compound	symmetry	case	theory	remark	E_f [eV per atom]
monoclinic C1 N5 Nb1 W5	Pm	-	r²SCAN	-	-0.39
rhombohedral Ba1 Cu1 Zn2	R-3m	-	HSE	doubtful: it includes the strain energy of another functional's geometry	-0.14
orthorhombic As2 La1 Sc1 Te2	Pmn2_1	-	MS2	doubtful: it includes the strain energy of another functional's geometry	-1.23
tetragonal Ag1 Au1 Ge2 La1	I-4m2	-	vdW-DF-cx	doubtful: it includes the strain energy of another functional's geometry	-0.56
monoclinic S2 Se3 Sn4	Cm	-	MACE-MPA-0 (machine-learned potential)	-	-0.38
orthorhombic ordered Ga0.5Al0.5P0.25Sb0.75	Pmm2	-	PET-OMat-S (machine-learned potential)	-	-0.20
rhombohedral Ca1 P2 Zr1	R3m	-	optB86b-vdW	doubtful: it includes the strain energy of another functional's geometry	-1.27
Sc2Ag2Ti2Se5S3	Cm	-	GGA-PBEsol	-	-1.15
monoclinic Fe3 Mn2 Pd1	C2/m	-	MACE-MPA-0 (machine-learned potential)	-	0.08
monoclinic ordered Hf2NiAs0.75P0.25	Cm	-	r²SCAN	-	-0.90
trigonal S6 Sn2 Zr1	P-31m	isolated sheet, 1-layer slab	rVV10	-	-0.74
monoclinic ordered W0.4Mo0.6S1.2Se0.8	Cm	-	MACE-MPA-0+D3(BJ) (machine-learned potential)	-	-0.85
tetragonal Al1 Ba2 Ge4 Mg3	P-4m2	-	vdW-DF-C09	doubtful: it includes the strain energy of another functional's geometry	-0.53
orthorhombic Ge1 Sc1 Sn2	Cmcm	-	LDA	doubtful: it includes the strain energy of another functional's geometry	-0.32
rhombohedral Rh3 V1 Y2	R-3m	-	GGA-PBEsol	-	-0.69
BaCu2Si	Pmmn	-	vdW-DF3-opt2	-	-0.27